Within TASK, a V_N carrying 2 extra H atoms near the Al2O3/GaN(0001) heterointerface (4.1 Å into the GaN from interface 1, the Ga face, (0001), of GaN against Al2O3) (remark: one site in one model; one charge is only metastable; the same calculation in HSE06 missed its lab check) is found to have an ε(+2/+1) − E_VBM, GaN of -0.72 eV.

Within r2SCAN meta-GGA, Si on Ga's site with added H near the interface of Al2SiO5 on GaN(0001) (3.5 Å into the GaN from interface 1, the Ga face, (0001), of GaN against Al2SiO5) (remark: one site in one model; the passivant doesn't stay bonded at the defect; the same calculation in HSE06 missed its lab check) is found to have an ε(+2/0) − E_VBM, GaN of 1.82 eV.

(V_O + F) near the interface of GaN(1-100) with overlying SiO2 (0.7 Å into the amorphous SiO2 from interface 1) was studied in HISS (remark: one site in one model; one charge is only metastable; the same calculation in HSE06 missed its lab check), where its ε(+1/0) − E_VBM, GaN equals 4.09 eV.

Within r2SCAN meta-GGA, V_N near the HfO2/GaN(0001) interface (6.2 Å into the GaN from interface 2, the N face, (000-1), of GaN against HfO2, at a site bonded to 4 Ga) (remark: one site in one model; the same calculation in HSE06 missed its lab check) is found to have an ε(+3/+1) − E_VBM, GaN of 0.03 eV.

Within r2SCAN meta-GGA, Ga on Si's site near the interface of Si3N4 on the polar faces of GaN (1.7 Å into the amorphous Si3N4 from interface 1, the Ga face, (0001), of GaN against Si3N4, at a site bonded to 4 N) (remark: one site in one model; one charge is only metastable; the glass itself may hold the carrier; the same calculation in HSE06 missed its lab check) is found to have an ε(0/-1) − E_VBM, GaN of 0.29 eV.

Si on Ga's site with added H near the interface of pseudomorphic Al0.25Ga0.75N on GaN(0001) (3.6 Å into the GaN from interface 1, the Ga face, (0001), of GaN against Al0.25Ga0.75N) was studied in r2SCAN meta-GGA (remark: one site in one model; the passivant doesn't stay bonded at the defect; the same calculation in HSE06 missed its lab check), where its ε(+2/0) − E_VBM, GaN equals 1.78 eV.